When BiCrSe3 in P21/m is calculated with HSE06, the calculated monolayer bandgap E_g is 0.95 eV.
When InF in Pbcm is calculated with HSE06, the calculated monolayer bandgap E_g is 2.26 eV.
We ran HSE06 on In2TiF6 in C2/m and found that its calculated monolayer bandgap E_g is 3.18 eV.
When Ta2CTe2 in P-3m1 is calculated with r²SCAN+rVV10, the calculated monolayer bandgap E_g is 0.00 eV.